Computed values

Stillinger-Weber (force field) predicts that Cd3HgZn2Te6 (P3m1) has a bulk modulus B of 47 GPa.